First-principles data

Task: estimate the DFT (r2SCAN) result for an isolated sheet of Mo2ReS3Se3 (ε_biax = +1.5% in plane).
Answer: ΔE vs. the undeformed cell 6.086 meV atom⁻¹ and mean normal membrane stress (tension positive) 2.197 N/m

Task: estimate the DFT (LDA) result for a sheet of ZrSnS4 (-0.5% biaxial strain in its plane).
Answer: ΔE vs. the undeformed cell 0.731 meV atom⁻¹ and mean normal membrane stress (tension positive) -0.442 N/m

Task: estimate the PET-OMAD-S (machine-learned potential) result for rock-salt lanthanum arsenide [No. 225] (ε = +1% along [111], all other strain components zero).
Answer: ΔE vs. the undeformed cell 0.664 meV atom⁻¹ and uniaxial stress σ (positive in tension) 0.750 GPa

Q: What does DFT (PBE) give for rhombohedral ordered In0.5Ga0.5As0.5Sb0.5 [No. 160] (+3% (10-10) biaxial strain) (remark: doubtful: it includes the strain energy of another functional's geometry)?
A: The ΔE vs. the undeformed cell is -2.242 meV atom⁻¹.